Task: estimate the r2SCAN+rVV10 result for the reaction O-SiH(NMe2)2* → O-SiH(NMeCH2)* + HNMe2 (hydrogen transfer between ligands; following O-H* + SiH(NMe2)3 → O-SiH(NMe2)2* + HNMe2; the grafted Si is bonded to one O of the surface) on amorphous SiO2 with an areal OH density of 4.1 groups/nm² (periodic surface cell, 1.45 nm²) (remark: one patch of a glass that a learned potential made).
Answer: ZPE correction to the barrier -0.14 eV

Task: estimate the r2SCAN+rVV10 result for the etch step F(g) → F (on the site's own Si), with the surface's Ge-Si (the named bond) parted (the first reaction of F• near the Si-Ge dimer bond of (*Ge)2(*GeF)SiF) on F-terminated Si0.5Ge0.5(100)-(2×1) surface with one F per dimer atom (initial first coordination shell of one Si: F at 1.59 Å and Ge at 2.38, 2.39, 2.46 Å, in-plane cell area 1.22 nm²) (remark: its electronic state is in doubt; one random arrangement of the alloy; the etchant has already bound at the start; the saddle may be that of another motion).
Answer: ZPE correction to the activation energy (from the start of the reaction path) -0.03 eV and ZPE(TS) − ZPE(separated reactants) 0.02 eV

Q: What does r2SCAN+rVV10 give for the reaction GeH4(g) + H* → GeH3* + H2(g) (exchange with a surface group; the two bonds swap partners) at a surface Si atom on hydrogen-terminated Si(001)-2×1 surface, in-plane strain +3.0% (positive = tensile) (periodic surface cell, 2.51 nm²)?
A: The zero-point vibrational contribution to the activation energy out of the adsorbed precursor state is -0.04 eV, the zero-point correction to E_TS, with the separated reactants as the zero of energy is 0.00 eV, the zero-point vibrational energy (ZPVE) correction to the adsorption energy of the reactant before it reacts is 0.03 eV and the zero-point vibrational contribution to the energy of reaction, from isolated reactants to isolated products is -0.11 eV.

Task: estimate the r2SCAN+rVV10 result for the reaction SiH4(g) → SiH3* + H* (dissociative adsorption) at the two atoms of one dimer (bare Ge and bare Ge) on clean Ge(001)-(2×1) surface, ε_xx = ε_yy = −3.0% (periodic surface cell, 2.41 nm²).
Answer: zero-point vibrational contribution to the activation energy out of the adsorbed precursor state -0.04 eV, zero-point correction to E_TS, with the separated reactants as the zero of energy -0.01 eV, zero-point vibrational energy (ZPVE) correction to the adsorption energy of the reactant before it reacts 0.03 eV and ZPE(product) − ZPE(separated reactants) 0.04 eV